First-principles data

formula  symmetry  theory  result
WC-type VN  P-6m2  DFT-r2SCAN  ε_1 at 633 nm 22; imaginary part of the dielectric constant at a wavelength of 633 nm 18
EuAuIn  Pnma, #62  DFT-r2SCAN  DOS at the Fermi level (SOC included) 0.88 per eV per atom
AgSb2F12  P-1  r2SCAN+rVV10  net magnetic moment μ 0.00 μ_B/atom
Ti₂PSe₂  R-3m, #166  r2SCAN+rVV10  shear modulus μ 34.0 GPa; Young's modulus of elasticity 84.1 GPa; Poisson ratio (ν) 0.24; mass density 4.94 g cm⁻³; bulk modulus 46.3 GPa; universal elastic anisotropy (A_U) 2.6
Ni(C₂H₈N₂)(C₂O₄)  C2/m, #12  r2SCAN+rVV10  in-plane conduction-band effective mass 2.1 m₀; density of states effective mass for electrons 1.8 m₀; effective density of states at the conduction band edge at 300 K 6.2e+19 cm⁻³; energy offset of the next same-spin conduction band 0.26 eV; hole effective mass m_h* 7.7 m₀; hole mass m_h along the layers 9.1 m₀
CsPuTe₂  R-3m, #166  r2SCAN+rVV10  electron band mass 9.40 m₀
Ba₈CuAu₂  C2/m, #12  DFT-r2SCAN  V/N 52.1 A^3/atom
NiScInTe₃  Cmcm, #63  r2SCAN+rVV10  density of states at the Fermi energy 0.45 per eV per atom
BiNiNbO₅  P-1, #2  r2SCAN+U  mean Bader atomic volume of bismuth 21.1 Å3; mean Bader atomic volume of nickel 8.9 Å3; mean Bader atomic volume of niobium 11.7 Å3; mean Bader atomic volume of oxygen 14.7 Å3
Ca₆Pt₂O  P2₁/c, #14  DFT-r2SCAN  PDOS(E_F) of calcium 3d orbitals per eV per atom of Ca 0.26; PDOS(E_F) of platinum 5d orbitals per eV per atom of Pt 0.063; PDOS(E_F) of oxygen 2p orbitals per eV per atom of O 0.045
K₃BiBr₆  P2₁/c, #14  r2SCAN shifted to the HSE06 gap + SOC  photon energy hν at the 1 per micron onset of direct absorption 3.43 eV; computed absorption edge offset above E_g 0.06 eV; photon energy hν at the 10 per micron onset of direct absorption 3.43 eV; absorption coefficient at 589 nm from direct transitions 0.00 per μm; ideal solar cell efficiency η (thickness L = 0.5 μm, direct absorption) 1.5 %
PaGeMoO₆  P-31c, #163  r2SCAN+U  energy above the convex hull 147 meV atom⁻¹; mass density 7.60 g cm⁻³; ΔE_f with SOC -2.576 eV/atom
K₃ReCl₂F₆  C2/m, #12  DFT-r2SCAN  N_v at 300 K 1.3e+21 cm⁻³; ΔE to next VB (same spin) 0.00 eV; energy distance to the opposite-spin VBM 1.11 eV
KHfO(AsO₄)  C2/c, #15  DFT-r2SCAN  As–O nearest-neighbor distance 1.69 Å; Hf–O nearest-neighbor distance 1.99 Å; K–O nearest-neighbor distance 2.51 Å
HfTi5In4  P4/mmm  DFT-r2SCAN  mean Bader atomic volume of hafnium 20.6 Å3; mean Bader atomic volume of titanium 14.9 Å3; mean Bader atomic volume of indium 24.8 Å3
Pt₃Ge₂  Pnma, #62  DFT-r2SCAN  C_abs/V of a small sphere in water (400–700 nm) 15 μm²/μm³; C_abs/V of a small sphere in water (700–1350 nm) 4.9 μm²/μm³
BaAlGe  P63/mmc  DFT-r2SCAN  bulk modulus K 48 GPa
RbPu(AsO4)2  C2/m  r2SCAN+U  size of the spin moment per plutonium atom with spin-orbit interaction included 2.63 Bohr magnetons; total spin magnetization with SOC 2.85 μB per formula unit
Sr₄IrAu  P4/mmm, #123  DFT-r2SCAN  imaginary part of the interband dielectric function at 0.5 eV 39; imaginary part of the interband dielectric function at 0.75 eV 31; imaginary part of the interband dielectric function at 1 eV 27; imaginary part of the interband dielectric function at 1.25 eV 24; imaginary part of the interband dielectric function at 1.5 eV 22; imaginary part of the interband dielectric function at 2 eV 12
β-Zn₂V₂O₇  -  DFT-r2SCAN  energy above the convex hull 23 meV atom⁻¹; cohesive energy (E_coh) 5.15 eV/atom; mass density 4.30 g cm⁻³
Sr₂PdPt₄Ge₃  P-4m2, #115  DFT-r2SCAN  formation energy per atom -0.78 eV/atom
C₇H₄OCl₂  P2₁, #4  r2SCAN+rVV10 shifted to the HSE06 gap  refractive index extrapolated to infinite wavelength 1.86; high-frequency dielectric constant ε_∞ 3.46; RI at 589 nm 1.93; birefringence Δn at long wavelengths 0.478; birefringence at 589 nm 0.562; reciprocal dispersive power 15
Ba4LaSe5  I4/mmm  r2SCAN+rVV10  average net Bader charge per Ba atom 1.39 e; average net Bader charge per La atom 1.69 e; average net Bader charge per Se atom -1.45 e
YSeS  Immm, #71  DFT-r2SCAN  EFG V_zz (Y) 2.44 ×10²¹ V/m²; quadrupole asymmetry parameter for yttrium 0.11; EFG V_zz (Se) 57.2 ×10²¹ V/m²; quadrupole asymmetry parameter for selenium 0.06; EFG V_zz (S) -1.40 ×10²¹ V/m²; quadrupole asymmetry parameter for sulfur 0.52
BaGa₂Sb₂  R-3m, #166  r2SCAN+rVV10  average net Bader charge per Ba atom 1.25 e; average net Bader charge per Ga atom 0.28 e; average net Bader charge per Sb atom -0.91 e
Zr₂Ir  I4/mcm, #140  DFT-r2SCAN  formation energy per atom -0.73 eV/atom
CaCuNiF₆  P4₂nm, #102  r2SCAN+U  Cu–F nearest-neighbor distance 1.94 Å; Ni–F nearest-neighbor distance 1.97 Å; Ca–F nearest-neighbor distance 2.17 Å
PaRhIn₅  P4/mmm, #123  DFT-r2SCAN  V/N 23.1 A^3/atom
In3Te2Se  I4/mmm  r2SCAN+rVV10  width of the energy range where the principal components of Re ε differ in sign 0.00 eV; average imaginary part of the interband relative permittivity (800–2500 nm) 6.3
Y₃CBi  Pm-3m, #221  DFT-r2SCAN  imaginary part of the interband dielectric function at 3 eV 8.6; imaginary part of the interband dielectric function at 5 eV 8.4
Zr₆IrSe₂  P-62m, #189  DFT-r2SCAN  PDOS(E_F) of zirconium 4d orbitals per eV per atom of Zr 0.63; PDOS(E_F) of iridium 5d orbitals per eV per atom of Ir 0.28; PDOS(E_F) of selenium 4p orbitals per eV per atom of Se 0.040
KTl₃In₂Br₆  C2/m, #12  r2SCAN+rVV10 shifted to the HSE06 gap  computed absorption edge offset above E_g 0.04 eV; photon energy hν at the 10 per micron onset of direct absorption 3.27 eV; absorption coefficient at 589 nm from direct transitions 0.00 per μm; ideal solar cell efficiency η (thickness L = 0.5 μm, direct absorption) 9.8 %